Simulation summary

gaseous WSCl, name: chlorosulfidotungsten by CCSD(T)//ωB97X-D3(BJ) (remark: not checked against measurements; spin-contaminated) => vertical ionization energy 8.93 eV
gaseous NHMe, name: methylaminyl radical by ωB97M-V//ωB97X-D3(BJ) (remark: not checked against measurements; spin-contaminated) => vertical ionization energy 10.42 eV
gaseous InMe2(NH2), name: amidodimethylindium by ωB97M-V//ωB97X-D3(BJ) (remark: not checked against measurements) => vertical ionization energy 8.80 eV, IE_ad 8.06 eV, EA (adiabatic) 0.17 eV, vertical detachment energy of the anion 0.92 eV
gaseous GeCl3I, name: trichloroiodogermane by CCSD(T)//ωB97X-D3(BJ) => vertical ionization energy 10.31 eV
gaseous CF3NF2, name: pentafluoromethylamine by CCSD(T)//ωB97X-D3(BJ) => vertical ionization energy 12.65 eV, IE_ad 11.44 eV
gaseous TeMeCl, name: chloro(methyl)tellurium by ωB97M-V//ωB97X-D3(BJ) (remark: not checked against measurements) => vertical ionization energy 8.38 eV, IE_ad 8.32 eV, vertical first electron affinity 0.33 eV, EA (adiabatic) 1.48 eV, vertical detachment energy of the anion 2.56 eV
gaseous TiH2F, name: fluorodihydridotitanium by PBE0-D3(BJ)//ωB97X-D3(BJ) (remark: not checked against measurements) => vertical ionization energy 9.13 eV, first adiabatic ionization energy (cation relaxes to a rearranged structure) 7.47 eV, vertical first electron affinity 0.95 eV, EA (adiabatic) 1.17 eV
gaseous IrF(NH2), name: amidofluoroiridium by CCSD(T)//ωB97X-D3(BJ) (remark: not checked against measurements; a ground state's spin is unsure; spin-contaminated) => vertical ionization energy 9.15 eV